Calculated properties

[r2SCAN] BaAuSi (space group No. 198): formation energy = -0.70 eV per atom
[r2SCAN] Pr2Pd12As7 (space group No. 147): formation energy = -0.68 eV per atom